First-principles data

Task: estimate the r2SCAN+rVV10 result for an isolated Co adatom on Cu(111) covered with 0.25 ML of N (remark: functionals disagree on its spin; the added element's arrangement is assumed).
Answer: shortest interatomic distance to N at the top of the lowest hopping barrier 1.72 Å, height above the topmost atom of the clean surface at the saddle point of the lowest-barrier hop 1.02 Å, net Bader charge at the saddle point of the lowest-energy hopping path 1.00 e and absolute Hirshfeld spin moment of the adatom at the saddle point of the easiest hop 1.89 Bohr magnetons

Q: What does r2SCAN+rVV10 give for a single Re adatom on bare AlN(10-10) (remark: functionals disagree on its spin)?
A: The shortest interatomic distance to N at the top of the lowest hopping barrier is 1.84 Å, the height above the topmost atom of the clean surface at the saddle point of the lowest-barrier hop is 1.73 Å, the net Bader charge at the saddle point of the lowest-energy hopping path is -0.32 e and the absolute Hirshfeld spin moment of the adatom at the saddle point of the easiest hop is 2.64 Bohr magnetons.